Simulation summary

Compound & System & Method & Remark & Result \\
\hline
gas-phase abstraction Rh(EtCp)(cod) + OH → Rh(cyclo[C(CH2CH2)CHCHCHCH])(cod) + H2O & cod: 1,5-cyclooctadiene & transition-state theory with Eckart tunneling on PW6B95-D3(BJ)//ωB97X-D3(BJ) & not checked against measurements & log10 of the rate constant in cm³ molecule⁻¹ s⁻¹ (100 °C, high-pressure limit) -11.8; log10 of the rate constant in cm³ molecule⁻¹ s⁻¹ (200 °C, high-pressure limit) -11.9; log10 of the rate constant in cm³ molecule⁻¹ s⁻¹ (300 °C, high-pressure limit) -12.0; log10 of the rate constant in cm³ molecule⁻¹ s⁻¹ (400 °C, high-pressure limit) -12.0 \\
rock-salt MgO & F–vacancy complex (F$_{\mathrm{O}}$–V$_{\mathrm{Mg}}$), charge +1, spin 1, about Cs symmetry, nucleus: O with 5 Mg at 2.04 to 2.08 Å, 3.04 Å from the atom with the most spin, mean of 2 alike & PBEsol on HSE06 geometries & HSE06, which gave the structure, may spread the hole too far & isotropic ¹⁷O hyperfine coupling a -3.62 MHz; axial ¹⁷O hyperfine coupling b (A∥ = a + 2b) -9.24 MHz; quadrupole coupling eQVzz/h of ¹⁷O -1.49 MHz; net spin on the atom (in its Voronoi cell) 0.148 electrons \\